First-principles data

InTlSiF₆ [Fm3̄m]
functional: r2SCAN+rVV10
ρ: 5.28 g/cm³
decomposition energy (negative if stable): 16 meV per atom
crystal binding energy relative to isolated atoms: 4.47 eV per atom

Mn2O(PO4) [C2/c]
functional: r2SCAN+U
degree of spin polarisation of a current flowing in the best direction: 0.00 %
maximum altermagnetic spin splitting: 0.00 eV
average altermagnetic spin splitting: 0.000 eV
altermagnetic (AM) stabilisation energy ΔE = min(E_non-AM) − min(E_AM): -0.2 meV per magnetic atom

Bi₃RhCa₃ [Immm]
functional: r2SCAN
remark: the magnetic order is undecided
net magnetic moment μ: 0.08 μB per atom

NaCo3Ru4O12 [Im-3], (310) surface
functional: r2SCAN
surface formation energy: 1.61 J m-2

BiCo2GaO5 [Pca21]
functional: HSE06+D3
theoretical direct band gap: 2.75 eV
ρ: 6.89 g/cm³

Fe₄MgLuSi₄ [P4/mmm]
functional: r2SCAN
modulus of rigidity: 52 GPa
elastic modulus (E): 136 GPa

V₈Sr₇O₂₄ [Pm3̄m]
functional: r2SCAN
formation energy from the elements: -2.97 eV per atom

MgBO₂F [P2₁/c]
functional: r2SCAN
formation energy from the elements: -3.05 eV per atom

PbF2 [Fm-3m]
functional: r2SCAN
bulk modulus: 77 GPa
experimental value: bulk modulus = 61 GPa (fluorite, mean cation polyhedral modulus, equals crystal's by symmetry)

OsTi₄La₇O₂₁ [P3c1]
functional: r2SCAN+U
energy lowering from the most stable collinear to a spiral spin structure: 2.1 meV per magnetic atom
spin-spiral period length 2π/q: 8 Å
angle away from parallel or antiparallel alignment for the spiral's nearest rotating spins: 60 °
spin rotation per unit length along the spiral propagation direction: 430 ° per nm

Co₂LaAs₃ [Pbcm]
functional: r2SCAN+rVV10
formation energy from the elements: -0.63 eV per atom

MnSi2Bi [Cmcm]
functional: r2SCAN+rVV10
ρ: 7.44 g/cm³
decomposition energy (negative if stable): 397 meV per atom
crystal binding energy relative to isolated atoms: 3.72 eV per atom
electronic density of states at the Fermi level N(E_F): 0.39 per eV per atom